DFT results

Calculations on the band of the O-H stretch of weakly hydrogen-bonded OH bonded to Si (the lower in wavenumber of 2 such; one mode per cell) at the reacting site after the step O-SiMe3* + ZnEt2 → O-ZnEt* + SiMe3Et (earlier: SiMe3(NMe2) binds at O-H and loses NMe2 as HNMe2) on α-cristobalite SiO2(101) with a single-silanol density of 4.9 nm⁻² (in-plane cell area of 1.6 nm²) with r2SCAN+rVV10 (remark: such values missed their lab check in r2SCAN+rVV10; the product may have lower forms) yield a harmonic wavenumber of 3672 cm-1 and a harmonic wavenumber with D in place of H of 2676 cm-1. Calculations on the O vacancy paired with H at an interstitial site in bromellite (beryllium oxide) (charge +1, C3v symmetry, local vibrational mode: the 2nd highest of 2) with r²SCAN (remark: the H fills the vacancy; may lie within the host's longitudinal optical band) yield a share of the mode's kinetic energy (on the defect's H) of 0.65, a share of the mode's kinetic energy (on a Be 1.78 Å from the defect's H, the highest in share of 3 such) of 0.04, a share of the mode's kinetic energy (on a Be 1.78 Å from the defect's H, the 2nd highest in share of 3 such) of 0.04, a share of the mode's kinetic energy (on a Be 1.78 Å from the defect's H, the 3rd highest in share of 3 such) of 0.04 and an angle of the motion from the c axis (for the defect's H) of 1 degrees. With HSE06 on r2SCAN geometries, we obtain for an In atom (neighbours O at 2.04, 2.10, 2.11 and 2.14 Å; nearest metal Ga at 3.38 Å; 4.35 Å from the defect) at an O vacancy (charge +1; the missing O was bonded to 2 In and 1 Ga; nearest metals In at 2.0 Å, Ga at 2.0 Å, In at 2.0 Å, In at 3.5 Å and In at 3.9 Å) in amorphous In-Ga oxide (In:Ga = 2:1) (remark: not checked against measurements; a learned potential made the glass; the structure isn't a minimum in HSE06; it may ionize in a larger cell; this method's Ga and In couplings were 30 to 70% too small in two measured radicals; the isotropic part lacks core polarization; this form is never the stable one in HSE06) an isotropic ¹¹⁵In hyperfine coupling of 111 MHz, a principal ¹¹⁵In hyperfine value (smallest in size) of 110 MHz, a principal ¹¹⁵In hyperfine value (middle in size) of 110 MHz and a principal ¹¹⁵In hyperfine value (largest in size) of 113 MHz. With rev-vdW-DF2, we obtain for the reaction Ir(MeCp)(cod)* → Ir(cyclo[C(CH2)CHCHCHCH])(cod)* + H* on Ir(111) precovered with 5.0 O per nm² (1.61 nm² cell, cod: 1,5-cyclooctadiene) (remark: this method missed its lab check on clean surfaces' barriers; any barrier to entering the layer is left out) an energy of the transition state relative to the gas-phase reactant of -0.79 eV. Calculations on a C substitutional on O paired with a N substitutional on O in hafnium oxide (HfO2) (Pca21) (ground-state configuration in each charge state) with DD-r2SCAN (remark: not checked against measurements) yield a lowest principal value of the elastic dipole (positive if it expands the crystal) (charge +3, Fermi level at the valence band top) of 2.1 eV, a middle principal value of the elastic dipole (positive if it expands the crystal) (charge +3, Fermi level at the valence band top) of 12.1 eV and a highest principal value of the elastic dipole (positive if it expands the crystal) (charge +3, Fermi level at the valence band top) of 14.9 eV. With r²SCAN, we obtain for a Zn atom (bonded to 4 O; 3.36 Å from the defect) at an O vacancy (charge +2; the missing O was bonded to 2 Ga and 1 Zn; nearest metals Zn at 2.1 Å, Ga at 2.4 Å, Zn at 2.9 Å, Ga at 2.9 Å and In at 3.1 Å) in amorphous-phase InGaZnO4 (remark: such values missed their lab check; a learned potential made the glass) a quadrupole coupling C_Q of ⁶⁷Zn of -17.0 MHz and a field-gradient asymmetry η of 0.74. Calculations on the reaction CH2CCHC(CH)O* → CH2CCHCO* + CH* on Al/Ru-terminated RuAl(110) with harmonic transition-state theory on RPBE//rev-vdW-DF2 yield a log10 of the forward rate constant in s⁻¹ (200 °C) of 8.3, a log10 of the forward rate constant in s⁻¹ (300 °C) of 9.1, a log10 of the forward rate constant in s⁻¹ (400 °C) of 9.8 and a log10 of the backward rate constant in s⁻¹ (300 °C, per site at unit coverages) of 4.3. Calculations on AlBr2Cl adsorbed on Al-terminated D023-ZrAl3(110) with detailed balance with unit sticking on rev-vdW-DF2 (remark: this method missed its lab check on binding energies) yield a log10 of the desorption rate constant in s⁻¹ (200 °C) of -6.9, a log10 of the desorption rate constant in s⁻¹ (300 °C) of -2.7 and a log10 of the desorption rate constant in s⁻¹ (400 °C) of 0.1. With r2SCAN+rVV10, we obtain for a rearranged form of fluorinated wurtzite ZnO(10-10), with F, after adsorbing 4.5 HF per nm² (1.34 nm² cell) (remark: a rebuilt layer, which a real surface needn't reach; from a provisional projection) a mean ICOHP of the intact back bonds to F, O before the modification (surface Zn bonded to 1 F of the added atoms) of -1.97 eV and a mean ICOHP of the intact back bonds to F, O after the modification (surface Zn bonded to 1 F of the added atoms) of -1.80 eV. With r2SCAN ΔSCF, we obtain for a S substitutional on O paired with a Zn substitutional on Ga in monoclinic gallium oxide (charge -1, on the O site with 3 Ga at 1.84 to 1.94 Å and the Ga site with 4 O at 1.84 to 1.87 Å, atom: Zn with 3 O at 1.89 to 1.93 Å and 1 S at 2.21 Å, part of the defect) (remark: such values missed their lab check, which had only other elements) a core-level Zn 2p binding-energy shift (relative to Zn on Ga's site at charge -1) of 0.25 eV, an initial-state part of the Zn 2p shift (relative to Zn on Ga's site at charge -1) of 1.00 eV and a final-state (screening) part of the Zn 2p shift (relative to Zn on Ga's site at charge -1) of -0.75 eV. Calculations on the reaction H2* → 2 H* on Ni/Si-terminated NiSi(111) precovered with 1.9 (EtCp) per nm² (in-plane cell area 1.54 nm²) with harmonic transition-state theory on optB88-vdW//rev-vdW-DF2 (remark: the same calculation in rev-vdW-DF2 missed its lab check on clean surfaces' barriers) yield a log10 of the forward rate constant in s⁻¹ (200 °C) of 7.7, a log10 of the forward rate constant in s⁻¹ (300 °C) of 8.1, a log10 of the forward rate constant in s⁻¹ (400 °C) of 8.4 and a log10 of the backward rate constant in s⁻¹ (300 °C, per site at unit coverages) of 1.0. With optB88-vdW//rev-vdW-DF2, we obtain for HCO on F/Rh(111) at an F precoverage of 9.9 atoms/nm² (in-plane cell area 1.01 nm²) (remark: the same calculation in rev-vdW-DF2 missed its lab check on clean surfaces; an adsorbed state may be short-lived) a change in adsorption energy from the clean surface (positive if weaker) of 0.21 eV.